First-principles data

Crystal, Case, Functional, Length of the new O-H bond in the product [Å]
single-silanol-terminated (101) surface of α-cristobalite SiO2 with a hydroxyl density of 4.9 nm⁻², "etch step (*O)SiF2(CH3) + HF(g) + H2O(g) → *OH + H2O(g) + SiF3(CH3)(g) (HF breaking the last Si-O back bond, with H2O as the proton's relay), A_cell = 1.63 nm²", r²SCAN+rVV10, 0.96